crystal, symmetry, case, theory, remark, result
wurtzite gallium nitride, "P6₃mc, no. 186", "Si at the Ga position adjacent to H in an interstitial position, charge 0, Cs symmetry", r2SCAN meta-GGA, -, H–Si bond length at the defect 1.589 Å; net integrated spin magnetization 0 Bohr magnetons
α-quartz silica, -, "F at the O position adjacent to H in an interstitial position, charge 0, C1 symmetry", RPBE at r²SCAN's lattice, -, H–Si bond length at the defect 1.444 Å; F–Si bond length at the defect 1.599 Å
diamond-cubic germanium, -, "Si substitutional adjacent to H in an interstitial position, at the measured lattice, charge -1, C3v symmetry", HSE06 hybrid DFT, the cell may be too small, length of the H–Si bond at the defect center in a supercell of 64 lattice sites with single-k-point sampling 1.566 Å
diamond cubic Si, Fd-3m, "Se on Si's site next to interstitial H, charge 0, C3v symmetry", r2SCAN meta-GGA, -, length of the H–Si bond at the defect center in a supercell of 64 lattice sites with single-k-point sampling 1.518 Å; net integrated spin magnetization 1 Bohr magnetons
zinc-blende GaAs, F-43m, "Si on As's site next to interstitial H, charge 0, nearly C3v symmetry", PBEsol at r²SCAN's lattice, -, length of the H–Si bond at the defect center in a supercell of 64 lattice sites with single-k-point sampling 1.551 Å